Calculated properties

At the rev-vdW-DF2 level, an ordered monolayer of the amine C12H27N (R-NH2 → RNH2*, R = dodecyl) on clean Pd(111) single-crystal surface (grafting density 4.36 molecules/nm², 2 per simulation cell) (remark: this kind of calculation missed its lab check; r2SCAN+rVV10's magnetism here may be an artefact) shows a monolayer thickness (from the uncoated surface's top atom to the molecules', not counting H) of 13.8 Å. At the RPBE + harmonic transition-state theory on rescaled r²SCAN geometries and vibrations level, bromine diffusing interstitially in rhodium silicide (RhSi) in Pnma (stable site: Br in place of Si, Si pushed out, slowest path, the [100] direction) (remark: not checked against measurements; the lowest interstitial has a host atom off its site, which may take a high barrier to reach; the small cell strains the interstitial, raising its energy; the small cell strains the saddle, raising its energy; a lower path may have been missed; most of the impurity would be trapped at vacancies, so a measured diffusivity would be lower) shows a log10 of the diffusivity in m²/s (100 °C) of -35.7, a log10 of the diffusivity in m²/s (400 °C) of -22.9, a log10 of the diffusivity in m²/s (800 °C) of -17.0, an activation energy of diffusion (Arrhenius slope at 400 °C) of 2.12 eV and a log10 of the diffusion prefactor D0 in m²/s (400 °C) of -7.0.